Computed values

Crystal & Symmetry & System & lab value & Method & Remark & Result \\
\hline
monoclinic FeMn$_{5}$Ni$_{6}$ & C2/m & - & - & DFT (PBEsol) & doubtful & E$_{form}$ 0.04 eV atom⁻¹ \\
monoclinic TaMnSe$_{3}$ & P2$_{1}$/m & external pressure of 1 GPa & - & r²SCAN+rVV10 & doubtful: this method may have relaxed the cell to another structure than the given one & volume per atom 20.4 Å³/atom \\
orthorhombic S & Pnnm & external pressure of 4.5 GPa & S (Fddd) at ambient pressure: band gap 2.5 eV & GLLB-SC & - & computed band-gap energy 2.59 eV \\
monoclinic HgSnPb$_{2}$Se$_{4}$ & P2/m & - & - & HSE06 hybrid DFT & - & computed band-gap energy 0.00 eV \\
rhombohedral ordered In$_{0.5}$Ga$_{0.5}$P$_{0.5}$Sb$_{0.5}$ & R3m & uniaxially strained by +1.5% along [11$\bar{2}$0] & - & DFT (PBEsol) & - & strain energy 1.271 meV atom⁻¹; uniaxial tensile stress (negative in compression) 1.038 GPa \\
monoclinic Ti$_{2}$Al$_{2}$O$_{7}$ & C2/c & external pressure of 3 GPa & - & r2SCAN meta-GGA & - & computed band-gap energy 3.91 eV \\
monoclinic Hf$_{5}$Te$_{6}$Se$_{2}$ & C2/m & - & - & MACE-MPA-0 (machine-learned potential) & - & E$_{form}$ -0.94 eV atom⁻¹ \\
trigonal Al$_{6}$TeSe$_{2}$S$_{3}$ & P3m1 & - & - & HSE06+D3 & - & computed band-gap energy 1.03 eV \\
Ba3MgTa2O9 & P-3m1 & - & - & DFT (PBEsol) & - & computed band-gap energy 3.36 eV \\
orthorhombic MnCdSSe & Pmm2 & - & - & DFT-LDA & - & largest on-site spin moment 4.067 μB \\
triclinic IBr$_{3}$ & P$\bar{1}$ & external pressure of 4 GPa & - & HSE06+D3 & - & first-shell I bond distance (max.) 2.891 angstrom; volume change -24.58 % \\
cubic Na$_{2}$O & Fd$\bar{3}$m & - & - & optB88-vdW & - & computed minimum direct band gap 1.222 eV \\
tetragonal ordered LaInO$_{2}$I$_{1.5}$Br$_{0.5}$ & I4mm & - & - & MACE-MPA-0+D3(BJ) (machine-learned potential) & - & volume per atom 23.9 Å³/atom \\
tetragonal FeCl$_{4}$ & I$\bar{4}$2m & - & - & rVV10 & - & net magnetization 0.80 Bohr magnetons per atom \\
tetragonal Ga$_{10}$RuLa$_{2}$ & I4/mmm & - & - & SOGGA & - & volume per atom 18.8 Å³/atom \\
tetragonal CdSrRb$_{2}$Sb$_{2}$ & P$\bar{4}$m2 & fixed Rb$_{2}$SrCdAs$_{2}$ cell & - & r²SCAN+D4+SOC & - & computed band-gap energy 1.10 eV \\
cubic Ir$_{4}$ScMg & F$\bar{4}$3m & uniaxially strained by -1% along [111] & - & DFT (PBEsol) & - & density of states within about 0.2 eV of the Fermi energy 0.889 states/eV per atom; strain energy 1.542 meV atom⁻¹; uniaxial tensile stress (negative in compression) -3.071 GPa \\
orthorhombic Cu$_{2}$AgRh & Pmm2 & - & - & HSE06 hybrid DFT & - & computed band-gap energy 0.00 eV \\
trigonal Ni$_{2}$IrV$_{2}$Si$_{4}$ & P3m1 & - & - & AM05+SOC & - & density of states within about 0.2 eV of the Fermi energy 0.585 states/eV per atom; largest on-site spin moment 0.595 μB; largest magnitude of the atomic orbital moment μ$_{L}$ 0.016 μB \\
Hg7Al & Fm-3m & on the lattice of Au7Al & - & HSE06 hybrid DFT & doubtful & density of states within about 0.2 eV of the Fermi energy 0.258 states/eV per atom \\
MnP-type MoAs & Pnma & +2% biaxial strain in the (001) plane & - & r²SCAN+SOC & - & density of states within about 0.2 eV of the Fermi energy 0.562 states/eV per atom \\
orthorhombic ordered Cd$_{0.2}$Hg$_{0.8}$Se$_{0.2}$Te$_{0.8}$ & Imm2 & - & - & r²SCAN+rVV10 & - & volume per atom 33.4 Å³/atom \\
orthorhombic ordered Hf$_{0.5}$Zr$_{0.5}$Mo$_{3}$N$_{4}$ & Fmmm & - & - & DFT (PBEsol) & - & density of states within about 0.4 eV of the Fermi energy 0.568 states/eV per atom \\
FePtNi2 & P4/mmm & - & - & DFT (PBEsol) & - & unit cell dimension a 3.635 angstrom; lattice constant c 3.615 angstrom; crystal density 12.80 g cm⁻³; average nearest-neighbor distance 2.564 angstrom \\